First-principles data

4H-SiC(000-1):H, reaction SiH2(g) + H* → SiH3* (insertion in a surface bond) at a surface C atom, 0.98 nm² slab cell | r²SCAN+rVV10 | Bader charge of reacting C (TS): -2.35 e | Bader charge of reacting H (TS): -0.34 e | Bader charge of reacting Si (TS): 1.84 e